formula  system  functional  remark  result
Ga-Zn-O in the amorphous phase (Ga:Zn at. ratio 1:5)  O atom (bonded to 2 Ga and 2 Zn at 1.87 to 2.21 Å), pristine structure from quench run 6  HSE06 on r2SCAN geometries  such values missed their lab check; a learned potential made the glass  ¹⁷O quadrupole coupling C_Q (eQV_zz/h) -2.03 MHz
a-In–Ga–Zn–O with cation ratio In:Ga:Zn = 1:1:4  O atom (bonded to 2 In and 2 Zn; 3.28 Å from the defect) at an O vacancy (charge 0; the missing O was bonded to 2 In and 2 Zn; nearest metals In at 1.5 Å, Zn at 1.8 Å, Zn at 2.2 Å, Ga at 3.0 Å and In at 3.1 Å)  r2SCAN  such values missed their lab check; a learned potential made the glass  ¹⁷O quadrupole coupling C_Q (eQV_zz/h) 2.90 MHz; electric field gradient asymmetry parameter 0.54
In-Ga-O in the amorphous phase (In:Ga at. ratio 1:2)  O atom (bonded to 3 In and 1 Ga; 3.68 Å from the defect) at an O vacancy holding two H (charge +2; as one H on metal and a hydroxyl; the missing O was bonded to 3 Ga; nearest metals Ga at 1.8 Å, Ga at 2.3 Å, Ga at 2.7 Å, Ga at 3.0 Å and Ga at 3.0 Å)  LAK on r2SCAN geometries  such values missed their lab check; a learned potential made the glass  ¹⁷O quadrupole coupling C_Q (eQV_zz/h) 1.71 MHz
a-In–Ga–Zn–O with cation ratio In:Ga:Zn = 1:1:2  O atom (bonded to 1 In and 2 Ga; 3.51 Å from the defect) at an O vacancy (charge +2; the missing O was bonded to 1 Ga and 2 Zn; nearest metals Zn at 2.4 Å, Zn at 2.5 Å, Ga at 3.0 Å, Zn at 3.1 Å and Ga at 3.3 Å)  HSE06 on r2SCAN geometries  such values missed their lab check; a learned potential made the glass  ¹⁷O quadrupole coupling C_Q (eQV_zz/h) 5.75 MHz
amorphous In-Ga-Zn oxide (In:Ga:Zn = 3:2:1)  O atom (bonded to 3 In and 1 Zn; 3.35 Å from the defect) at interstitial H (charge +1; as a hydroxyl; nearest metals In at 2.3 Å, In at 2.5 Å, In at 2.6 Å, Zn at 2.7 Å and In at 2.8 Å)  r2SCAN  such values missed their lab check; a learned potential made the glass; the sign means little, as η is near 1  ¹⁷O quadrupole coupling C_Q (eQV_zz/h) 2.50 MHz; electric field gradient asymmetry parameter 0.94
In-Zn-O in the amorphous phase (In:Zn at. ratio 1:2)  O atom (bonded to 1 In and 3 Zn at 1.96 to 2.20 Å), pristine structure from quench run 6  HSE06 on r2SCAN geometries  such values missed their lab check; a learned potential made the glass  ¹⁷O quadrupole coupling C_Q (eQV_zz/h) -2.28 MHz
In-Ga-O in the amorphous phase (In:Ga at. ratio 1:5)  O atom (bonded to 3 Ga; 3.28 Å from the defect) at interstitial H (charge +1; as a hydroxyl; nearest metals Ga at 2.3 Å, Ga at 2.6 Å, Ga at 2.8 Å, Ga at 2.8 Å and Ga at 2.8 Å)  LAK on r2SCAN geometries  such values missed their lab check; a learned potential made the glass  ¹⁷O quadrupole coupling C_Q (eQV_zz/h) 3.59 MHz
amorphous Ga-Zn oxide (Ga:Zn = 1:1)  O atom (neighbours Ga at 1.81 Å (which has 4 O), Ga at 1.84 Å (4 O), Zn at 2.11 Å (4 O); 3.52 Å from the defect) at an O vacancy (charge +2; the missing O was bonded to 2 Ga and 1 Zn; nearest metals Zn at 2.5 Å, Ga at 2.9 Å, Ga at 2.9 Å, Zn at 2.9 Å and Ga at 3.1 Å)  r2SCAN  such values missed their lab check; a learned potential made the glass; includes a lasting rearrangement of the glass  ¹⁷O quadrupole coupling C_Q (eQV_zz/h) 4.48 MHz; electric field gradient asymmetry parameter 0.59
a-In–Ga–Zn–O with cation ratio In:Ga:Zn = 5:1:3  O atom (bonded to 3 In; 2.71 Å from the defect) at an O vacancy holding two H (charge 0; as two H on metals; the missing O was bonded to 2 In and 2 Zn; nearest metals In at 2.1 Å, Zn at 2.3 Å, In at 2.4 Å, Zn at 2.6 Å and Zn at 3.7 Å)  LAK on r2SCAN geometries  such values missed their lab check; a learned potential made the glass  ¹⁷O quadrupole coupling C_Q (eQV_zz/h) 3.86 MHz
a-In–Ga–Zn–O with cation ratio In:Ga:Zn = 2:1:2  O atom (bonded to 1 Ga and 3 Zn; 3.65 Å from the defect) at interstitial H (charge -1; as H on metal; nearest metals Zn at 1.7 Å, Zn at 1.7 Å, In at 3.2 Å, In at 3.2 Å and Zn at 3.5 Å)  LAK on r2SCAN geometries  such values missed their lab check; a learned potential made the glass; usually not the lowest form at this charge; the sign means little, as η is near 1  ¹⁷O quadrupole coupling C_Q (eQV_zz/h) -2.85 MHz
Ga-Zn-O in the amorphous phase (Ga:Zn at. ratio 1:2)  O atom (bonded to 1 Ga and 3 Zn; to 1 Ga and 2 Zn without the defect; 3.74 Å from the defect) at an O vacancy holding two H (charge +2; as one H on metal and a hydroxyl; the missing O was bonded to 4 Zn; nearest metals Zn at 1.8 Å, Zn at 1.9 Å, Zn at 2.1 Å, Zn at 2.4 Å and Zn at 3.4 Å)  LAK on r2SCAN geometries  such values missed their lab check; a learned potential made the glass  ¹⁷O quadrupole coupling C_Q (eQV_zz/h) 3.46 MHz
In-Zn-O in the amorphous phase (In:Zn at. ratio 5:1)  O atom (bonded to 3 In and 1 Zn at 2.06 to 2.21 Å), pristine structure from quench run 5  HSE06 on r2SCAN geometries  such values missed their lab check; a learned potential made the glass  ¹⁷O quadrupole coupling C_Q (eQV_zz/h) 2.96 MHz